Relaxed structures from a DFT study of an adlayer of CH3 on Al/Ru-terminated RuAl(110)

They can include metastable forms and reference structures, such as a clean host or a free molecule. Learned potentials proposed many of the starting structures, and made any amorphous part.

A slab (Al32C8H24Ru32), relaxed in rev-vdW-DF2 with the first 32 atoms held:
96
Lattice="10.3674 0 0 -3.4558 9.7744 0 0 0 22.5" pbc="T T F"
Ru 0.864 1.222 6
Al 3.456 1.222 6
Ru 6.048 1.222 6
Al 8.639 1.222 6
Al 0 3.665 6
Ru 2.592 3.665 6
Al 5.184 3.665 6
Ru 7.776 3.665 6
Ru -0.864 6.109 6
Al 1.728 6.109 6
Ru 4.32 6.109 6
Al 6.912 6.109 6
Al -1.728 8.553 6
Ru 0.864 8.553 6
Al 3.456 8.553 6
Ru 6.048 8.553 6
Al 0 0 8.116
Ru 2.592 0 8.116
Al 5.184 0 8.116
Ru 7.776 0 8.116
Ru -0.864 2.444 8.116
Al 1.728 2.444 8.116
Ru 4.32 2.444 8.116
Al 6.912 2.444 8.116
Al -1.728 4.887 8.116
Ru 0.864 4.887 8.116
Al 3.456 4.887 8.116
Ru 6.048 4.887 8.116
Ru -2.592 7.331 8.116
Al 0 7.331 8.116
Ru 2.592 7.331 8.116
Al 5.184 7.331 8.116
Ru 0.845 1.232 10.237
Ru 6.049 1.22 10.194
Al 8.634 1.187 10.217
Ru 2.586 3.673 10.239
Al 5.183 3.652 10.227
Ru 7.781 3.658 10.181
Ru -0.868 6.123 10.214
Ru 4.32 6.107 10.192
Al 6.901 6.067 10.213
Al 3.455 8.546 10.229
Ru 6.062 8.54 10.178
Ru 0.867 8.567 10.224
Al 3.438 1.243 10.256
Al 0.013 3.692 10.271
Al 1.717 6.116 10.255
Al -1.718 8.59 10.263
Al 5.24 0.016 12.197
Al 6.895 2.426 12.212
Al -1.668 4.777 12.248
Al 3.463 4.935 12.222
Al 5.202 7.31 12.184
Al -0.077 7.434 12.22
Ru 9.403 2.32 12.323
Al 1.68 2.524 12.314
Ru 7.724 7.168 12.306
Al -3.404 9.674 12.296
Ru 2.535 0.094 12.531
Ru 4.383 2.429 12.51
Ru 0.915 4.914 12.542
Ru 2.586 7.371 12.521
Ru 6.027 4.857 12.577
Ru 4.351 9.696 12.567
C 4.216 0.812 14.041
C 1.043 6.761 14.045
H 0.369 5.8 14.104
H 0.067 9.634 14.065
C 8.346 1.301 14.192
H 9.036 2.253 14.172
H 4.099 3.238 14.234
C 6.929 6.01 14.214
H 7.659 6.928 14.17
H 3.471 7.318 14.217
C 4.922 4.041 14.265
C 3.924 8.388 14.255
C 1.266 0.01 14.38
H 5.152 0.322 14.396
C 1.396 3.746 14.385
H 0.283 7.503 14.384
H 1.856 2.741 14.471
H -3.292 9.696 14.462
H 7.432 1.698 14.675
H 4.884 8.144 14.746
H 4.364 4.856 14.763
H 7.523 5.298 14.812
H 3.85 1.38 14.91
H 0.451 3.672 14.94
H 2.094 4.403 14.93
H 6.126 6.386 14.87
H 1.706 6.624 14.914
H -1.818 8.898 14.914
H 8.857 0.698 14.96
H 1.511 0.912 14.961
H 5.659 3.652 14.985
H 3.309 8.928 14.994

A slab (Al32C8H24Ru32), relaxed in rev-vdW-DF2 with the first 32 atoms held:
96
Lattice="10.3674 0 0 -3.4558 9.7744 0 0 0 22.5" pbc="T T F"
Ru 0.864 1.222 6
Al 3.456 1.222 6
Ru 6.048 1.222 6
Al 8.639 1.222 6
Al 0 3.665 6
Ru 2.592 3.665 6
Al 5.184 3.665 6
Ru 7.776 3.665 6
Ru -0.864 6.109 6
Al 1.728 6.109 6
Ru 4.32 6.109 6
Al 6.912 6.109 6
Al -1.728 8.553 6
Ru 0.864 8.553 6
Al 3.456 8.553 6
Ru 6.048 8.553 6
Al 0 0 8.116
Ru 2.592 0 8.116
Al 5.184 0 8.116
Ru 7.776 0 8.116
Ru -0.864 2.444 8.116
Al 1.728 2.444 8.116
Ru 4.32 2.444 8.116
Al 6.912 2.444 8.116
Al -1.728 4.887 8.116
Ru 0.864 4.887 8.116
Al 3.456 4.887 8.116
Ru 6.048 4.887 8.116
Ru -2.592 7.331 8.116
Al 0 7.331 8.116
Ru 2.592 7.331 8.116
Al 5.184 7.331 8.116
Ru 0.846 1.232 10.237
Ru 6.049 1.219 10.194
Al 8.635 1.187 10.217
Ru 2.586 3.673 10.239
Al 5.183 3.652 10.228
Ru 7.78 3.659 10.181
Ru -0.867 6.123 10.214
Ru 4.32 6.106 10.192
Al 6.902 6.067 10.213
Al 3.456 8.545 10.23
Ru 6.062 8.54 10.178
Ru 0.868 8.567 10.225
Al 3.438 1.243 10.256
Al 0.013 3.693 10.27
Al 1.717 6.116 10.255
Al -1.718 8.59 10.263
Al 5.241 0.015 12.198
Al 6.895 2.426 12.211
Al -1.668 4.778 12.248
Al 3.464 4.934 12.223
Al 5.202 7.31 12.185
Al -0.078 7.434 12.22
Ru 9.404 2.321 12.322
Al 1.681 2.525 12.313
Ru 7.723 7.169 12.307
Al -3.404 9.675 12.295
Ru 2.535 0.095 12.531
Ru 4.383 2.428 12.511
Ru 0.915 4.915 12.542
Ru 2.587 7.37 12.522
Ru 6.029 4.856 12.579
Ru 4.352 9.697 12.568
C 4.219 0.807 14.039
C 1.043 6.758 14.044
H 0.368 5.798 14.103
H 0.064 9.634 14.066
C 8.344 1.307 14.192
H 9.033 2.26 14.17
H 4.108 3.232 14.239
C 6.935 6.008 14.214
H 7.664 6.926 14.169
H 3.469 7.324 14.225
C 4.934 4.032 14.269
C 3.919 8.394 14.258
C 1.268 0.012 14.383
H 5.154 0.314 14.393
C 1.399 3.749 14.386
H 0.283 7.501 14.381
H 1.861 2.745 14.47
H -3.289 9.7 14.463
H 7.431 1.703 14.675
H 4.882 8.156 14.747
H 4.383 4.849 14.771
H 7.53 5.297 14.813
H 3.859 1.377 14.91
H 0.454 3.673 14.941
H 2.096 4.407 14.93
H 6.133 6.383 14.87
H 1.704 6.621 14.914
H -1.817 8.9 14.917
H 8.856 0.704 14.959
H 1.516 0.914 14.962
H 5.673 3.637 14.985
H 3.304 8.936 14.996

A slab (Al32C8H24Ru32), relaxed in rev-vdW-DF2 with the first 32 atoms held:
96
Lattice="10.3674 0 0 -3.4558 9.7744 0 0 0 22.5" pbc="T T F"
Ru 0.864 1.222 6
Al 3.456 1.222 6
Ru 6.048 1.222 6
Al 8.639 1.222 6
Al 0 3.665 6
Ru 2.592 3.665 6
Al 5.184 3.665 6
Ru 7.776 3.665 6
Ru -0.864 6.109 6
Al 1.728 6.109 6
Ru 4.32 6.109 6
Al 6.912 6.109 6
Al -1.728 8.553 6
Ru 0.864 8.553 6
Al 3.456 8.553 6
Ru 6.048 8.553 6
Al 0 0 8.116
Ru 2.592 0 8.116
Al 5.184 0 8.116
Ru 7.776 0 8.116
Ru -0.864 2.444 8.116
Al 1.728 2.444 8.116
Ru 4.32 2.444 8.116
Al 6.912 2.444 8.116
Al -1.728 4.887 8.116
Ru 0.864 4.887 8.116
Al 3.456 4.887 8.116
Ru 6.048 4.887 8.116
Ru -2.592 7.331 8.116
Al 0 7.331 8.116
Ru 2.592 7.331 8.116
Al 5.184 7.331 8.116
Ru 0.857 1.226 10.186
Al 3.461 1.221 10.234
Ru 6.046 1.227 10.206
Al 8.639 1.218 10.233
Al -0.014 3.696 10.23
Ru 2.581 3.651 10.22
Ru 7.784 3.659 10.25
Ru -0.886 6.13 10.228
Ru 4.306 6.108 10.211
Ru 0.884 8.539 10.185
Ru 6.057 8.547 10.18
Al -1.693 8.577 10.218
Al 3.492 8.582 10.228
Al 5.178 3.672 10.257
Al 1.691 6.081 10.25
Al 6.889 6.08 10.266
Al 0.007 0.03 12.2
Al 1.728 2.387 12.203
Al 6.877 2.417 12.241
Al 3.327 4.916 12.211
Al 5.297 7.296 12.241
Al 1.739 9.771 12.201
Al 8.543 4.94 12.298
Al 0.084 7.3 12.286
Ru 2.689 7.411 12.3
Ru -2.526 7.473 12.318
Ru 4.275 2.445 12.533
Ru 6.042 4.826 12.537
Ru 0.738 4.871 12.52
Ru 2.649 0.005 12.573
Ru 9.522 2.379 12.558
Ru 4.325 9.766 12.609
C 4.345 4.129 14.038
C 0.515 3.15 14.107
H 1.304 4.026 14.064
H 5.035 5.083 14.09
H 2.97 7.369 14.132
H -2.574 7.813 14.169
C 3.593 8.37 14.19
C -1.924 8.795 14.192
C 3.706 0.859 14.28
C 8.751 1.405 14.315
H 4.563 1.638 14.259
C 0.362 6.143 14.345
H 7.893 0.645 14.386
H 3.396 4.611 14.372
C 7.3 4.703 14.38
H 0.161 7.231 14.421
H 1.188 2.364 14.513
H 8.395 4.555 14.453
H -2.608 9.505 14.69
H 4.244 0.031 14.778
H 4.469 8.024 14.767
H 9.542 0.965 14.942
H 8.297 2.237 14.88
H -0.136 3.448 14.944
H 4.686 3.552 14.91
H 6.883 3.833 14.914
H 7.09 5.619 14.949
H -0.462 5.673 14.903
H 1.297 6.021 14.911
H 2.978 8.977 14.876
H 2.976 1.26 15.001
H -1.174 8.519 14.951

A slab (Al32C9H27Ru32), relaxed in rev-vdW-DF2 with the first 32 atoms held:
100
Lattice="10.3674 0 0 -3.4558 9.7744 0 0 0 22.5" pbc="T T F"
Ru 0.864 1.222 6
Al 3.456 1.222 6
Ru 6.048 1.222 6
Al 8.639 1.222 6
Al 0 3.665 6
Ru 2.592 3.665 6
Al 5.184 3.665 6
Ru 7.776 3.665 6
Ru -0.864 6.109 6
Al 1.728 6.109 6
Ru 4.32 6.109 6
Al 6.912 6.109 6
Al -1.728 8.553 6
Ru 0.864 8.553 6
Al 3.456 8.553 6
Ru 6.048 8.553 6
Al 0 0 8.116
Ru 2.592 0 8.116
Al 5.184 0 8.116
Ru 7.776 0 8.116
Ru -0.864 2.444 8.116
Al 1.728 2.444 8.116
Ru 4.32 2.444 8.116
Al 6.912 2.444 8.116
Al -1.728 4.887 8.116
Ru 0.864 4.887 8.116
Al 3.456 4.887 8.116
Ru 6.048 4.887 8.116
Ru -2.592 7.331 8.116
Al 0 7.331 8.116
Ru 2.592 7.331 8.116
Al 5.184 7.331 8.116
Ru 6.021 1.225 10.149
Ru 0.84 1.248 10.217
Al 3.42 1.214 10.242
Al 8.618 1.184 10.206
Ru 2.613 3.638 10.229
Al 5.208 3.682 10.226
Ru -0.87 6.123 10.242
Al 1.732 6.086 10.228
Ru 4.327 6.119 10.219
Al 3.454 8.53 10.21
Ru 6.06 8.538 10.203
Ru 0.868 8.554 10.177
Al 0.044 3.735 10.258
Ru 7.8 3.653 10.257
Al 6.924 6.088 10.299
Al -1.743 8.57 10.25
Al 10.281 0.057 12.21
Al 6.912 2.292 12.211
Al 3.476 4.878 12.197
Al 5.267 7.25 12.247
Al -0.004 7.422 12.204
Al 1.713 9.763 12.154
Al 1.662 2.517 12.287
Ru 9.41 2.456 12.322
Al -1.688 4.943 12.332
Ru 4.272 9.633 12.313
Ru 2.521 0.077 12.503
Ru 4.351 2.335 12.541
Ru 5.938 4.809 12.488
Ru 1.003 4.94 12.521
Ru -2.515 7.322 12.52
Ru 2.549 7.382 12.535
H 6.565 3.948 14.039
C -2.485 9.16 14.028
C 5.792 3.061 14.054
H 0.498 5.808 14.126
C 1.258 6.685 14.131
H 7.263 8.166 14.082
H 3.352 0.017 14.181
C 3.858 1.068 14.209
C 3.207 8.699 14.15
H 3.986 9.584 14.154
C 1.634 3.754 14.324
C 5.057 5.88 14.278
H 0.176 0.083 14.371
H 1.738 2.654 14.424
C -1.986 6.194 14.384
H 6.465 2.28 14.466
C 9.161 2.331 14.463
H -1.549 5.179 14.501
H 4.008 5.67 14.547
H 5.186 6.966 14.454
H 0.613 7.48 14.558
H 2.373 9.131 14.722
H 4.774 0.783 14.753
H 8.429 1.592 14.82
H 2.563 4.164 14.753
H 3.689 7.988 14.84
H 3.259 1.664 14.916
H -0.226 2.022 14.863
H 5.109 3.324 14.877
H 8.916 3.296 14.938
H 1.96 6.4 14.932
H -1.277 6.851 14.91
H -1.811 9.06 14.892
H 0.795 3.987 14.992
H 7.45 6.164 14.959
H 5.682 5.419 15.053

A slab (Al32C9H27Ru32), relaxed in rev-vdW-DF2 with the first 32 atoms held:
100
Lattice="10.3674 0 0 -3.4558 9.7744 0 0 0 22.5" pbc="T T F"
Ru 0.864 1.222 6
Al 3.456 1.222 6
Ru 6.048 1.222 6
Al 8.639 1.222 6
Al 0 3.665 6
Ru 2.592 3.665 6
Al 5.184 3.665 6
Ru 7.776 3.665 6
Ru -0.864 6.109 6
Al 1.728 6.109 6
Ru 4.32 6.109 6
Al 6.912 6.109 6
Al -1.728 8.553 6
Ru 0.864 8.553 6
Al 3.456 8.553 6
Ru 6.048 8.553 6
Al 0 0 8.116
Ru 2.592 0 8.116
Al 5.184 0 8.116
Ru 7.776 0 8.116
Ru -0.864 2.444 8.116
Al 1.728 2.444 8.116
Ru 4.32 2.444 8.116
Al 6.912 2.444 8.116
Al -1.728 4.887 8.116
Ru 0.864 4.887 8.116
Al 3.456 4.887 8.116
Ru 6.048 4.887 8.116
Ru -2.592 7.331 8.116
Al 0 7.331 8.116
Ru 2.592 7.331 8.116
Al 5.184 7.331 8.116
Ru 0.852 1.219 10.247
Ru 6.038 1.22 10.151
Al 8.635 1.182 10.208
Al 3.461 1.25 10.204
Ru 2.603 3.654 10.223
Al 5.207 3.678 10.228
Ru -0.864 6.116 10.244
Al 1.728 6.096 10.229
Ru 4.327 6.116 10.218
Al 3.443 8.523 10.202
Ru 6.051 8.55 10.212
Ru 0.856 8.552 10.157
Al 0.04 3.721 10.259
Ru 7.802 3.656 10.267
Al 6.928 6.093 10.314
Al -1.766 8.531 10.252
Al 6.933 2.293 12.223
Al 3.472 4.887 12.199
Al 5.253 7.238 12.243
Al -0.06 7.467 12.214
Al 1.7 9.771 12.156
Ru 2.589 0.152 12.277
Ru 9.443 2.4 12.317
Al 1.665 2.554 12.295
Al -1.691 4.951 12.347
Ru 4.258 9.627 12.291
Al 6.864 9.709 12.383
Ru 4.374 2.367 12.543
Ru 5.927 4.792 12.481
Ru 0.996 4.967 12.517
Ru 2.52 7.397 12.531
Ru -2.565 7.356 12.566
H 2.913 0.189 14.129
C 3.715 1.047 14.138
C 5.815 3.017 14.087
H 6.553 3.916 14.084
H 0.471 5.834 14.111
C 1.222 6.72 14.123
C 3.193 8.728 14.135
H 4 9.586 14.133
C 4.984 5.826 14.245
C 1.596 3.773 14.322
H 1.689 2.672 14.431
C -2.028 6.135 14.379
H 5.036 6.916 14.414
C 7.245 8.635 14.38
H 6.488 2.236 14.497
C 9.19 2.278 14.462
H -1.598 5.11 14.471
H 3.949 5.558 14.522
H 0.562 7.508 14.541
H 6.818 9.661 14.472
H 4.534 0.578 14.705
H 2.374 9.195 14.703
H 8.45 1.544 14.812
H 3.26 1.772 14.834
H 2.516 4.182 14.768
H 3.651 8.012 14.835
H -0.209 1.974 14.889
H 8.929 3.25 14.914
H 5.111 3.263 14.897
H 1.918 6.445 14.933
H -1.309 6.764 14.922
H 6.53 8.022 14.948
H -2.18 8.689 14.941
H 0.746 4.007 14.973
H 5.635 5.416 15.027
H 7.415 6.096 14.962

A slab (Al32C9H27Ru32), relaxed in rev-vdW-DF2 with the first 32 atoms held:
100
Lattice="10.3674 0 0 -3.4558 9.7744 0 0 0 22.5" pbc="T T F"
Ru 0.864 1.222 6
Al 3.456 1.222 6
Ru 6.048 1.222 6
Al 8.639 1.222 6
Al 0 3.665 6
Ru 2.592 3.665 6
Al 5.184 3.665 6
Ru 7.776 3.665 6
Ru -0.864 6.109 6
Al 1.728 6.109 6
Ru 4.32 6.109 6
Al 6.912 6.109 6
Al -1.728 8.553 6
Ru 0.864 8.553 6
Al 3.456 8.553 6
Ru 6.048 8.553 6
Al 0 0 8.116
Ru 2.592 0 8.116
Al 5.184 0 8.116
Ru 7.776 0 8.116
Ru -0.864 2.444 8.116
Al 1.728 2.444 8.116
Ru 4.32 2.444 8.116
Al 6.912 2.444 8.116
Al -1.728 4.887 8.116
Ru 0.864 4.887 8.116
Al 3.456 4.887 8.116
Ru 6.048 4.887 8.116
Ru -2.592 7.331 8.116
Al 0 7.331 8.116
Ru 2.592 7.331 8.116
Al 5.184 7.331 8.116
Ru 0.857 1.243 10.2
Al 3.44 1.226 10.246
Ru 6.031 1.213 10.159
Al 8.629 1.185 10.204
Ru 2.601 3.644 10.223
Ru -0.866 6.124 10.234
Al 1.736 6.096 10.229
Ru 4.33 6.11 10.229
Al 3.458 8.526 10.213
Ru 6.064 8.539 10.196
Al -1.744 8.557 10.226
Ru 0.862 8.564 10.177
Al 0.038 3.729 10.267
Al 5.201 3.659 10.252
Ru 7.802 3.657 10.261
Al 6.925 6.088 10.292
Al 10.304 0.043 12.22
Al 6.928 2.289 12.194
Al 3.479 4.853 12.22
Al 5.27 7.267 12.25
Al 0.001 7.428 12.191
Al 1.703 9.759 12.187
Ru 9.444 2.42 12.327
Al 1.664 2.533 12.291
Al -1.667 4.937 12.312
Ru 4.301 9.634 12.311
Ru 2.53 0.078 12.546
Ru 4.354 2.337 12.529
Ru 5.953 4.846 12.473
Ru 0.996 4.964 12.511
Ru -2.498 7.346 12.527
Ru 2.544 7.394 12.526
C 5.925 3.086 13.991
H 6.649 4.015 13.994
H 0.466 5.844 14.108
C 1.21 6.733 14.107
H 7.3 8.189 14.091
C 3.136 8.791 14.119
C -2.278 9.064 14.112
H 3.98 9.614 14.143
C 3.37 0.993 14.309
H 3.86 2.029 14.348
C 1.61 3.843 14.334
C 4.991 5.878 14.256
C -2.031 6.109 14.347
H 6.654 2.33 14.361
H 1.751 2.753 14.44
H -1.651 5.069 14.449
H 0.516 0.073 14.533
C 9.273 2.257 14.477
H 3.927 5.702 14.492
H 5.145 6.958 14.463
H 0.551 7.532 14.508
H 2.308 9.301 14.643
H 4.072 0.33 14.842
H 8.543 1.516 14.833
H 2.515 4.287 14.779
H 3.541 8.068 14.848
H -0.119 1.957 14.897
H 9.019 3.225 14.942
H 5.273 3.284 14.854
H 7.402 6.117 14.918
H 1.903 6.47 14.924
H -1.289 6.713 14.888
H -1.602 8.765 14.927
H 2.528 1.176 14.997
H 0.754 4.047 14.989
H 5.567 5.378 15.045

A slab (Al32C9H27Ru32), relaxed in rev-vdW-DF2 with the first 32 atoms held:
100
Lattice="10.3674 0 0 -3.4558 9.7744 0 0 0 22.5" pbc="T T F"
Ru 0.864 1.222 6
Al 3.456 1.222 6
Ru 6.048 1.222 6
Al 8.639 1.222 6
Al 0 3.665 6
Ru 2.592 3.665 6
Al 5.184 3.665 6
Ru 7.776 3.665 6
Ru -0.864 6.109 6
Al 1.728 6.109 6
Ru 4.32 6.109 6
Al 6.912 6.109 6
Al -1.728 8.553 6
Ru 0.864 8.553 6
Al 3.456 8.553 6
Ru 6.048 8.553 6
Al 0 0 8.116
Ru 2.592 0 8.116
Al 5.184 0 8.116
Ru 7.776 0 8.116
Ru -0.864 2.444 8.116
Al 1.728 2.444 8.116
Ru 4.32 2.444 8.116
Al 6.912 2.444 8.116
Al -1.728 4.887 8.116
Ru 0.864 4.887 8.116
Al 3.456 4.887 8.116
Ru 6.048 4.887 8.116
Ru -2.592 7.331 8.116
Al 0 7.331 8.116
Ru 2.592 7.331 8.116
Al 5.184 7.331 8.116
Ru 0.878 1.213 10.206
Al 3.483 1.247 10.218
Ru 6.058 1.216 10.231
Al 0.002 3.64 10.236
Ru 2.571 3.683 10.223
Ru 7.785 3.672 10.187
Ru -0.852 6.094 10.176
Al 1.743 6.124 10.236
Ru 4.324 6.126 10.235
Al 6.902 6.102 10.15
Al -1.743 8.531 10.219
Ru 0.85 8.543 10.22
Ru 6.042 8.556 10.234
Al 8.651 1.221 10.262
Al 5.183 3.666 10.254
Al 3.451 8.556 10.294
Al 6.918 2.504 12.223
Al 3.49 4.858 12.24
Al 8.636 4.881 12.192
Al -0.131 7.342 12.222
Al -3.354 9.733 12.218
Al 1.749 2.434 12.266
Al 5.083 7.389 12.295
Al 1.772 9.74 12.257
Ru 4.236 2.478 12.354
Ru 6.133 4.892 12.432
Ru 7.658 7.228 12.367
Ru -0.787 9.765 12.352
Ru 7.747 0.125 12.482
Ru -0.774 2.432 12.489
Ru 2.567 7.212 12.513
Ru 0.756 4.924 12.554
C 9.433 0.704 13.991
C 1.032 6.446 14.093
H 1.603 7.483 14.075
H 5.202 9.596 14.082
C 6.47 0.741 14.221
H 5.443 1.174 14.185
C 3.186 3.134 14.195
H 9.222 3.191 14.167
C -0.373 4.062 14.192
H -0.029 0.16 14.342
C 3.91 7.053 14.311
H 5.016 7.088 14.392
H 2.239 2.678 14.544
C 6.248 4.3 14.481
H 0.078 6.818 14.52
C 7.601 7.286 14.523
C -0.559 9.695 14.486
H 3.149 4.178 14.558
H -1.011 4.822 14.682
H 1.988 0.438 14.849
H 7.049 1.5 14.773
H 3.985 2.636 14.773
H 5.998 3.297 14.844
H 3.645 6.109 14.812
H 3.756 0.455 14.912
H 9.159 1.332 14.851
H 0.377 3.75 14.937
H 7.231 4.576 14.89
H 5.493 4.989 14.9
H 1.525 5.898 14.913
H -1.878 6.732 14.879
H 3.569 7.885 14.941
H -2.686 8.299 14.935
H -0.575 8.686 14.917
H 2.92 9.637 14.879
H 6.736 6.792 14.983

A slab (Al32C10H30Ru32), relaxed in rev-vdW-DF2 with the first 32 atoms held:
104
Lattice="10.3674 0 0 -3.4558 9.7744 0 0 0 22.5" pbc="T T F"
Ru 0.864 1.222 6
Al 3.456 1.222 6
Ru 6.048 1.222 6
Al 8.639 1.222 6
Al 0 3.665 6
Ru 2.592 3.665 6
Al 5.184 3.665 6
Ru 7.776 3.665 6
Ru -0.864 6.109 6
Al 1.728 6.109 6
Ru 4.32 6.109 6
Al 6.912 6.109 6
Al -1.728 8.553 6
Ru 0.864 8.553 6
Al 3.456 8.553 6
Ru 6.048 8.553 6
Al 0 0 8.116
Ru 2.592 0 8.116
Al 5.184 0 8.116
Ru 7.776 0 8.116
Ru -0.864 2.444 8.116
Al 1.728 2.444 8.116
Ru 4.32 2.444 8.116
Al 6.912 2.444 8.116
Al -1.728 4.887 8.116
Ru 0.864 4.887 8.116
Al 3.456 4.887 8.116
Ru 6.048 4.887 8.116
Ru -2.592 7.331 8.116
Al 0 7.331 8.116
Ru 2.592 7.331 8.116
Al 5.184 7.331 8.116
Ru 0.851 1.236 10.206
Al 3.44 1.232 10.222
Ru 6.031 1.218 10.187
Al 8.613 1.159 10.244
Ru 2.599 3.641 10.204
Al 5.203 3.67 10.243
Ru -0.871 6.12 10.217
Al 1.735 6.095 10.22
Ru 4.323 6.123 10.232
Ru 6.084 8.539 10.23
Al -1.737 8.561 10.236
Ru 0.861 8.559 10.162
Al 3.481 8.553 10.226
Ru 7.806 3.648 10.258
Al 0.039 3.722 10.255
Al 6.923 6.08 10.294
Al 1.655 9.767 12.142
Al 6.947 2.302 12.201
Al 3.463 4.843 12.193
Al 5.286 7.283 12.245
Al 0.009 7.413 12.154
Al 10.289 0.033 12.265
Al 1.665 2.519 12.272
Ru 9.465 2.454 12.33
Al -1.672 4.926 12.289
Ru 4.338 2.361 12.497
Ru 0.984 4.938 12.487
Ru 5.923 4.858 12.464
Ru 2.525 7.375 12.484
Ru 4.302 9.618 12.488
Ru 2.535 0.092 12.573
Ru -2.443 7.35 12.565
H 6.737 0.199 13.976
C 5.911 3.088 13.975
H 6.556 4.062 14.034
H 0.428 5.803 14.024
C 1.198 6.681 14.033
C 2.71 8.931 13.991
H 3.668 2.305 14.222
C 4.846 5.778 14.207
H 4.205 6.686 14.206
C 3.319 1.198 14.26
H 6.677 2.368 14.339
C 1.577 3.874 14.342
C -2.06 5.949 14.3
H -2.628 8.11 14.264
C -1.755 8.873 14.274
C 5.477 9.229 14.338
H 8.54 4.866 14.366
H 0.537 7.471 14.445
H 1.732 9.302 14.357
C 9.293 2.456 14.48
H 1.586 2.783 14.466
H 6.452 9.7 14.492
H 4.196 5.01 14.659
H 5.585 8.182 14.657
H 5.245 3.214 14.841
H 2.527 4.24 14.757
H 4.067 0.67 14.87
H 2.466 1.365 14.936
H -0.209 1.891 14.865
H 8.403 1.953 14.877
H 5.637 5.974 14.947
H 7.389 6.049 14.89
H -1.246 6.426 14.863
H 1.881 6.408 14.856
H -0.979 8.411 14.905
H 3.152 8.412 14.857
H -2.232 9.644 14.902
H -1.021 3.446 14.951
H 0.772 4.181 15.02
H 4.851 9.734 15.083

A slab (Al32C10H30Ru32), relaxed in rev-vdW-DF2 with the first 32 atoms held:
104
Lattice="10.3674 0 0 -3.4558 9.7744 0 0 0 22.5" pbc="T T F"
Ru 0.864 1.222 6
Al 3.456 1.222 6
Ru 6.048 1.222 6
Al 8.639 1.222 6
Al 0 3.665 6
Ru 2.592 3.665 6
Al 5.184 3.665 6
Ru 7.776 3.665 6
Ru -0.864 6.109 6
Al 1.728 6.109 6
Ru 4.32 6.109 6
Al 6.912 6.109 6
Al -1.728 8.553 6
Ru 0.864 8.553 6
Al 3.456 8.553 6
Ru 6.048 8.553 6
Al 0 0 8.116
Ru 2.592 0 8.116
Al 5.184 0 8.116
Ru 7.776 0 8.116
Ru -0.864 2.444 8.116
Al 1.728 2.444 8.116
Ru 4.32 2.444 8.116
Al 6.912 2.444 8.116
Al -1.728 4.887 8.116
Ru 0.864 4.887 8.116
Al 3.456 4.887 8.116
Ru 6.048 4.887 8.116
Ru -2.592 7.331 8.116
Al 0 7.331 8.116
Ru 2.592 7.331 8.116
Al 5.184 7.331 8.116
Ru 0.808 1.239 10.227
Ru 6.011 1.23 10.248
Al 8.596 1.17 10.25
Ru 7.801 3.646 10.163
Al 0.033 3.712 10.187
Ru 2.61 3.651 10.218
Al 5.216 3.688 10.227
Ru -0.874 6.129 10.173
Al 1.744 6.094 10.222
Ru 4.316 6.123 10.23
Al 6.893 6.077 10.155
Ru 0.889 8.524 10.226
Al -1.686 8.627 10.247
Al 3.428 1.17 10.265
Ru 6.087 8.533 10.266
Al 3.481 8.575 10.319
Al 1.75 2.405 12.245
Ru -0.807 2.578 12.238
Al -1.728 4.93 12.193
Al -0.077 7.374 12.213
Ru 4.301 2.543 12.287
Al 6.935 2.477 12.279
Al 3.491 4.851 12.266
Ru 7.758 7.297 12.302
Al 5.11 7.358 12.285
Al 1.744 9.717 12.275
Al -3.45 9.771 12.328
Ru 6.176 4.892 12.415
Ru 7.842 0.175 12.52
Ru 0.801 4.934 12.523
Ru 2.595 7.175 12.475
Ru 2.648 0.09 12.594
H -0.973 2.977 14.096
C 3.537 3.62 14.146
C -0.324 3.943 14.113
C 1.044 6.354 14.128
H 1.661 7.324 14.126
C 6.865 1.222 14.257
H 5.864 1.699 14.261
C 3.912 7.161 14.285
C 0.594 9.584 14.319
C 5.754 9.755 14.28
C 1.732 1.08 14.361
H 0.816 1.692 14.372
H 5.016 7.149 14.406
C -2.394 7.288 14.447
H 1.623 9.179 14.354
H 6.758 9.298 14.354
H 2.514 3.551 14.533
C 6.462 4.543 14.505
H 4.124 2.802 14.601
H 3.974 4.536 14.568
H 0.1 6.714 14.576
H -0.992 4.635 14.655
H 9.277 0.936 14.812
H 7.539 1.937 14.753
H 0.469 3.677 14.834
H 3.586 6.264 14.829
H -1.875 6.378 14.785
H 3.578 8.043 14.849
H 6.759 0.368 14.942
H 4.082 0.721 14.924
H 2.482 1.633 14.928
H 6.013 3.636 14.922
H 7.49 4.598 14.884
H 5.926 5.413 14.924
H 1.546 5.756 14.908
H 6.977 7.25 14.913
H -1.855 8.143 14.874
H 0.007 8.832 14.868
H 5.158 9.072 14.895
H 1.483 0.199 14.97
